DFT results

We ran DFT (r2SCAN) on orthorhombic Ni2Ir (No. 63) and found that its crystallographic density D_x is 14.4 g/cc.